Simulation summary

When the reaction Zr-O + H2S → Zr-SH + H-O of one molecule with one Zr-O bond in amorphous ZrO2 (at one 2.04 Å bond picked as typical, with the attacked Zr bonded to 6 O, and the leaving O to 3 Zr at angles of 106° and 142° to the bond, at the transition state) is calculated with r²SCAN+rVV10 (remark: a learned potential made the glass; other bonds change too; the attacked bond doesn't fully break), the QTAIM charge of the attacked Zr center is 2.63 e, the QTAIM charge of the leaving O atom is -1.28 e, the Bader charge of the molecule-derived S is -0.28 e and the q_Bader(transferred H) is 0.30 e.
We ran r²SCAN+rVV10 on the reaction Zr-O + NH3 → Zr-NH2 + H-O of one molecule with one Zr-O bond in glassy ZrSiO4 (at one 1.98 Å bond picked for a low transition state, with the attacked Zr bonded to 6 O, and the leaving O to 2 Zr at an angle of 103° to the bond, at the transition state) (remark: a learned potential made the glass; other bonds change too; the attacked bond doesn't fully break) and found that its QTAIM charge of the attacked Zr center is 2.69 e, its QTAIM charge of the leaving O atom is -1.29 e, its Bader charge of the molecule-derived N is -1.36 e and its q_Bader(transferred H) is 0.61 e.
When the reaction Zr-O + NH3 → Zr-NH2 + H-O of one molecule with one Zr-O bond in glassy Zr2Al2O7 (at one 2.17 Å bond picked as typical, with the attacked Zr bonded to 7 O, and the leaving O to 1 Al and 2 Zr at angles of 97° and 107° to the bond, in the product) is calculated with r²SCAN+rVV10 (remark: a learned potential made the glass; other bonds change too; the attacked bond doesn't fully break), the QTAIM charge of the attacked Zr center is 2.66 e, the QTAIM charge of the leaving O atom is -1.40 e, the Bader charge of the molecule-derived N is -1.43 e and the q_Bader(transferred H) is 0.64 e.